1. HfTcCoSn (F-43m): r2SCAN 5s orbital population per Sn atom (occupied states) 1.2, occupied Sn 5s band centre relative to EF -8.99 eV, 5p orbital population per Sn atom (occupied states) 2.8, occupied Sn 5p band centre relative to EF -4.27 eV
2. LaMgPd (Pnma, #62): r2SCAN mean net atomic charge of La from Bader analysis 1.27 e, mean net atomic charge of Mg from Bader analysis 1.29 e, mean net atomic charge of Pd from Bader analysis -2.56 e
3. Na3Np2PuS6 (C2/m): r2SCAN magnetic polarization J 0.53 T
4. Tl2AgVCl6 (C2/m): r2SCAN+U+rVV10 centre of gravity of the occupied V 3d states with respect to the top of the valence band -2.01 eV, 3p orbital population per Cl atom (occupied states) 5.5, centre of gravity of the occupied Cl 3p states with respect to the top of the valence band -2.65 eV
5. Gd10C4Cl17 (P-1): r2SCAN+rVV10 5d orbital population per Gd atom (occupied states) 1.7, 4f orbital population per Gd atom (occupied states) 7.1, centre of gravity of the occupied Gd 4f states with respect to the top of the valence band -5.34 eV, 2p orbital population per C atom (occupied states) 3.2, centre of gravity of the occupied C 2p states with respect to the top of the valence band -3.53 eV, 3p orbital population per Cl atom (occupied states) 5.4
6. Nb4V2Zn3C3 (C2/c): r2SCAN plasma frequency 2.04 eV, RMS Fermi velocity 2.43 ×10⁵ m/s, ρλ 30.4 ×10⁻¹⁶ Ω m², lowest Drude plasma frequency 1.86 eV, maximum plasma frequency 2.30 eV, product of bulk resistivity and mean free path (ρ0λ) along the optimal axis 26.4 ×10⁻¹⁶ Ω m²
7. Sc₂Co₃Ru (R3̄m, #166): r2SCAN average volume per atom 14.5 A^3/atom
8. Zr₂RhZn (Amm2, #38): r2SCAN interband ε2 at 0.5 eV 104, interband ε2 at 0.75 eV 68, interband ε2 at 1 eV 44, interband ε2 at 1.25 eV 36, interband ε2 at 1.5 eV 31, interband ε2 at 2 eV 21
9. La₅Si₃P (P6₃/mcm, #193): r2SCAN ratio of absorption cross-section to particle volume for a small sphere suspended in water at wavelengths of 400 to 700 nm 14 μm²/μm³, ratio of absorption cross-section to particle volume for a small sphere suspended in water at wavelengths of 700 to 1350 nm 5.8 μm²/μm³
10. AgAuZn₄ (F4̄3m, #216): r2SCAN interband ε2 at 0.5 eV 30, interband ε2 at 0.75 eV 40, interband ε2 at 1 eV 41, interband ε2 at 1.25 eV 35, interband ε2 at 1.5 eV 34, interband ε2 at 2 eV 39
11. Y₂ZnSn (P2₁/m, #11): r2SCAN plasma frequency 2.78 eV, RMS Fermi velocity 3.39 ×10⁵ m/s, ρλ 22.9 ×10⁻¹⁶ Ω m², lowest Drude plasma frequency 2.34 eV, maximum plasma frequency 2.99 eV, product of bulk resistivity and mean free path (ρ0λ) along the optimal axis 20.1 ×10⁻¹⁶ Ω m²
12. SrIr2Ga5 (Immm): r2SCAN real part ε1 of the complex permittivity for 633 nm light -1.5, ε″(633 nm) 17
13. HoCo₃Cu₂ (P6/mmm, #191): r2SCAN absolute value of eQV_zz/h at the copper nucleus 31.1 MHz, highest-frequency Cu NQR line 15.5 MHz
14. BeSb₂O₆ (P4₂/mnm, #136): r2SCAN E_f -1.74 eV/atom
15. LiVF3 (R3c): HSE06 computed E_gap 3.77 eV
16. RbYGeSe3 (P21/m): r2SCAN + spin-orbit coupling spin-splitting energy ΔE (VB) 0.00 meV, valence-band spin-splitting constant 0.00 eV Å, SOC-induced conduction-band spin splitting 0.00 meV, linear spin-splitting coefficient of the conduction band 0.00 eV Å